- TiN(111), with a full layer of NH in the places of the next N, O atom (bonded to C) of intact adsorbed CO, coverage 1.08 per nm²: r2SCAN ΔSCF on r2SCAN+rVV10 geometries (remark: not checked against measurements; an idealized termination; a bond of the surface opens; the hole is probably overscreened in this small cell) core-level O 1s binding-energy shift (relative to O bonded to C in gaseous CO, after adding the adsorbate-free surface's work function) -6.39 eV, final-state (screening) part of the O 1s shift (relative to O bonded to C in gaseous CO, after adding the adsorbate-free surface's work function) -4.31 eV
- amorphous In3GaZn2O8 capped with amorphous Al2O3, O atom (bonded to 1 Zn at 1.94 Å, 1 Ga at 1.99 Å and 1 In at 2.19 Å; 3.1 Å from the defect's centre; 2.7 Å into the amorphous In3GaZn2O8 from the interface) at an O vacancy with added N (charge -1; 0.1 Å into the amorphous In3GaZn2O8 from the interface) in a stack: HSE06 ΔSCF (remark: atoms' shifts narrowly missed their lab check; one small model of the interface) core-level O 1s binding-energy shift (relative to the same atom without the defect) -0.32 eV
- indium zinc oxide (amorphous, 1 In per 2 Zn), O atom (of a hydroxyl; neighbours Zn at 1.99 Å (which has 3 O), In at 2.17 Å (6 O), In at 2.30 Å (6 O); H at 1.025 Å; 1.03 Å from the defect) at interstitial H (charge -1; as a hydroxyl; nearest metals Zn at 2.3 Å, Zn at 2.5 Å, In at 2.6 Å, In at 2.6 Å and In at 2.8 Å): LAK ΔSCF on r2SCAN geometries (remark: a learned potential made the glass; it may ionize in a larger cell; metals trap two of the electrons, and in HSE06 such forms are almost never as stable as charge +1; includes a lasting rearrangement of the glass; without the cell's charged background, about 0.2 eV higher per unit of positive charge) core-level O 1s binding-energy shift (relative to its element's mean in the defect-free film) 1.28 eV
- orthorhombic-phase (100) Hf0.5Zr0.5O2 on top of a-SiO2, O atom (bonded to 1 Si at 1.59 Å and 1 Hf at 2.03 Å with an angle of 119°; 2.6 Å from the defect's centre; 1.1 Å into the amorphous SiO2 from the interface) at an O vacancy with added N (charge +1; 0.6 Å into the orthorhombic Hf0.5Zr0.5O2 from the interface) in a stack: r2SCAN ΔSCF on HSE06 geometries (remark: atoms' shifts narrowly missed their lab check; one small model of the interface; the alloy is an ordered stand-in; includes a wider rearrangement of the stack; includes this model's interface dipole) core-level O 1s binding-energy shift (relative to the mean line inside the orthorhombic Hf0.5Zr0.5O2 without the defect) 0.36 eV
- amorphous mixed oxide of indium, gallium and zinc in the atomic proportions 5:1:6, O atom (of a hydroxyl; neighbours Zn at 1.94 Å (which has 4 O), Zn at 1.95 Å (3 O); H at 0.976 Å; 0.98 Å from the defect) at interstitial H (charge -1; as a hydroxyl; nearest metals Zn at 2.5 Å, Zn at 2.6 Å, Ga at 2.6 Å, Zn at 2.7 Å and Zn at 3.0 Å): LAK ΔSCF on r2SCAN geometries (remark: a learned potential made the glass; it may ionize in a larger cell; metals trap two of the electrons, and in HSE06 such forms are almost never as stable as charge +1; includes a lasting rearrangement of the glass; without the cell's charged background, about 0.2 eV higher per unit of positive charge) core-level O 1s binding-energy shift (relative to its element's mean in the defect-free film) 0.61 eV
- gallium zinc oxide (amorphous, 1 Ga per 2 Zn), O atom (neighbours Ga at 1.83 Å (which has 4 O), Ga at 1.89 Å (3 O), Zn at 1.98 Å (4 O); 2.81 Å from the defect) at interstitial H (charge -1; as H on metal; nearest metals Ga at 1.6 Å, Zn at 2.9 Å, Zn at 3.1 Å, Ga at 3.2 Å and Zn at 3.4 Å): HSE06 ΔSCF on r2SCAN geometries (remark: not checked against measurements; a learned potential made the glass; usually not the lowest form at this charge; without the cell's charged background, about 0.2 eV higher per unit of positive charge) core-level O 1s binding-energy shift (relative to its element's mean in the defect-free film) 0.08 eV
- indium zinc oxide (amorphous, 2 In per 1 Zn), O atom (neighbours In at 2.04 Å (which has 5 O), In at 2.10 Å (5 O), In at 2.10 Å (5 O); 3.03 Å from the defect) at an O vacancy (charge +2; the missing O was bonded to 4 In and 1 Zn; nearest metals Zn at 2.3 Å, In at 2.4 Å, In at 2.4 Å, In at 2.5 Å and In at 2.8 Å): HSE06 ΔSCF on r2SCAN geometries (remark: not checked against measurements; a learned potential made the glass; includes a lasting rearrangement of the glass; without the cell's charged background, about 0.2 eV higher per unit of positive charge) core-level O 1s binding-energy shift (relative to its element's mean in the defect-free film) -0.20 eV
- alpha-Al2O3 (R-3c), C on Al's site next to Y on Al's site, charge +1, atom: O with 1 C at 1.30 Å, 1 Al at 2.02 Å and 1 Y at 2.38 Å, 1.3 Å from the defect: r2SCAN ΔSCF (remark: such values missed their lab check) core-level O 1s binding-energy shift (relative to the perfect crystal) 2.93 eV, initial-state part of the O 1s shift (relative to the perfect crystal) 3.00 eV, final-state (screening) part of the O 1s shift (relative to the perfect crystal) -0.07 eV
- pristine (001) facet of m-HfO2, O atom (in C5HF6O2; bonded to C, and to 2 Hf of the surface) of reacted hexafluoroacetylacetone (enol) (split into C5HF6O2 (on Hf and O) and H (on O)), surface concentration Γ = 0.95 nm⁻²: PBEsol ΔSCF on r2SCAN+rVV10 geometries (remark: not checked against measurements; the surface is metastable, as it has a lower form; other products may be lower) core-level O 1s binding-energy shift (relative to O bonded to C in gaseous Hhfac) -1.58 eV
- amorphous In-Zn oxide (In:Zn = 5:1), O atom (neighbours In at 2.10 Å (which has 5 O), Zn at 2.10 Å (4 O), In at 2.11 Å (6 O), In at 2.40 Å (6 O); 3.01 Å from the defect) at an O vacancy holding one H (charge +1; as H on metal; the missing O was bonded to 4 In; nearest metals In at 2.0 Å, In at 2.4 Å, In at 2.5 Å, In at 2.7 Å and Zn at 3.1 Å): HSE06 ΔSCF on r2SCAN geometries (remark: not checked against measurements; a learned potential made the glass; without the cell's charged background, about 0.2 eV higher per unit of positive charge) core-level O 1s binding-energy shift (relative to its element's mean in the defect-free film) 0.24 eV
- HfO2/SiO2/Si0.5Ge0.5(001) (channel strained to Si), O atom (bonded to 3 Hf at 2.00 to 2.22 Å; 4.5 Å into the amorphous HfO2 from the SiO2/HfO2 interface nearest the channel's upper face) in a stack: PBEsol ΔSCF on HSE06 geometries (remark: atoms' shifts narrowly missed their lab check; one small model of the interface; the alloy is an ordered stand-in; a final state kept from drawing electrons into an empty level; includes this model's interface dipole) core-level O 1s binding-energy shift (relative to the mean line inside the amorphous SiO2 on the channel's upper face) -1.02 eV, initial-state part of the O 1s shift (relative to the mean line inside the amorphous SiO2 on the channel's upper face) 0.23 eV, final-state (screening) part of the O 1s shift (relative to the mean line inside the amorphous SiO2 on the channel's upper face) -1.25 eV
- hydroxylated hexagonal La2O3(0001), with 10.0 OH per nm², O atom (in C2H3O2; bonded to C, and to La of the surface; accepting an H bond from O) of the adsorbed product of the step OH* + AcOH → OAc* + H2O, coverage 0.83 per nm²: HSE06 ΔSCF on r2SCAN+rVV10 geometries (remark: its lab check passed, but had no case like this; one of several forms of this termination; the surface is metastable, as it has a lower form; the substrate's O line converged slowly; the product may have lower forms; a little less sure, as it converged slowly) core-level O 1s binding-energy shift (relative to the substrate's own line) 3.70 eV
- indium gallium oxide (amorphous, 2 In per 1 Ga), O atom (neighbours Ga at 1.85 Å (which has 4 O), In at 2.08 Å (4 O), In at 2.16 Å (6 O)), pristine, quenched model 6: HSE06 ΔSCF on r2SCAN geometries (remark: not checked against measurements; a learned potential made the glass) core-level O 1s binding-energy shift (relative to its element's mean in the defect-free film) 0.21 eV
- monoclinic zirconia (P21/c), La_Zr-Si_Zr, charge -1, atom: O with 3 Zr at 2.04 to 2.16 Å, 3.2 Å from the defect: r2SCAN ΔSCF (remark: such values missed their lab check) core-level O 1s binding-energy shift (relative to the same site in the perfect crystal) -1.06 eV, core-level O 1s binding-energy shift (relative to the mean over O's sites in the perfect crystal) -0.84 eV, initial-state part of the O 1s shift (relative to the same site in the perfect crystal) -0.99 eV, final-state (screening) part of the O 1s shift (relative to the same site in the perfect crystal) -0.07 eV
- amorphous In3GaZn2O8 capped with amorphous HfO2, O atom (bonded to 1 H at 0.96 Å and 2 Hf at 2.15 to 2.25 Å; bonded to the added H; 1.0 Å into the amorphous HfO2 from the interface) at an O vacancy with added NH (charge +6; 0.7 Å into the amorphous In3GaZn2O8 from the interface) in a stack: HSE06 ΔSCF (remark: atoms' shifts narrowly missed their lab check; one small model of the interface; includes a wider rearrangement of the stack; atoms move off their sites; the passivant doesn't stay bonded at the defect; a lower structure may be missing) core-level O 1s binding-energy shift (relative to the same atom without the defect) 3.12 eV
- amorphous Ga-Zn oxide (Ga:Zn = 1:5), O atom (of a hydroxyl; neighbours Ga at 1.90 Å (which has 4 O), Zn at 2.08 Å (4 O), Zn at 2.26 Å (5 O); H at 1.012 Å; 1.01 Å from the defect) at interstitial H (charge +1; as a hydroxyl; nearest metals Ga at 2.4 Å, Zn at 2.4 Å, Zn at 2.5 Å, Ga at 2.6 Å and Zn at 2.7 Å): HSE06 ΔSCF on r2SCAN geometries (remark: a learned potential made the glass; without the cell's charged background, about 0.2 eV higher per unit of positive charge) core-level O 1s binding-energy shift (relative to its element's mean in the defect-free film) 1.53 eV